Calculated properties

Ta3GeC2 [P63/mmc] | DFT (r2SCAN) | interband imaginary permittivity ε″ at 3 eV 11 | interband imaginary permittivity ε″ at 5 eV 10
HgUBr3 (mercury uranium bromide) [R-3, No. 148] | r²SCAN+rVV10 | m*_DOS (electrons) 11 m₀ | Nc at 300 K 8.7e+20 per cm³ | energy separation to the next conduction band of the same spin 0.00 eV | E_CBM(opposite spin) − E_CBM 0.60 eV | effective hole mass 31 m₀ | mh* (DOS) 21 m₀
intermetallic TiMnAl2 [Cmcm, No. 63] | DFT (r2SCAN) | magnitude of the Mn quadrupole coupling constant 33.3 MHz | max. NQR freq. (Mn) 9.00 MHz | aluminum electric field gradient (Vzz) 1.50 ×10²¹ V/m² | aluminum electric field gradient (EFG) asymmetry parameter 0.01 | magnitude of the Al quadrupole coupling constant 5.33 MHz | max. NQR freq. (Al) 1.60 MHz
Ba5IrBr5 (barium iridium bromide) [C2/m, No. 12] | r²SCAN+rVV10 | separation of the two highest valence bands in the VBM spin channel 0.00 eV
Sn2(SO4)F2·H2O [P21/c, No. 14] | hybrid DFT (HSE06) | calculated lowest direct bandgap 4.97 eV | calculated band gap in the presence of spin-orbit coupling 4.78 eV | calculated direct gap Eg,dir with spin-orbit coupling included 4.93 eV
intermetallic Mg4RhAgAu2 [R-3m, No. 166] | DFT (r2SCAN) | cell volume per atom 16.8 Å³ per atom
TiAuGa [F-43m] | hybrid DFT (HSE06) | calculated lowest direct bandgap 1.37 eV | calculated band gap in the presence of spin-orbit coupling 0.90 eV | calculated direct gap Eg,dir with spin-orbit coupling included 1.21 eV
CaPuO4 (calcium plutonium oxide) [R-3m, No. 166] | r²SCAN+U | calcium electric field gradient (Vzz) -2.13 ×10²¹ V/m² | calcium electric field gradient (EFG) asymmetry parameter 0.09 | magnitude of the Ca quadrupole coupling constant 2.10 MHz | max. NQR freq. (Ca) 0.450 MHz